Bi4Si3O12 (I-43d); PBE0; formation energy -2.05 eV/atom
gamma-AgI, r2SCAN+rVV10 optimized structure; DFT-PBEsol (remark: on the structure from r²SCAN+rVV10, of the electrons alone, at long wavelengths); refr. index 2.34; birefringence δ 0.000 [measured: refractive index 2.22 (sphalerite, at 589 nm); AgI (iodyrite, P63mc): size of the birefringence 0.01 (single crystal, at 589 nm)]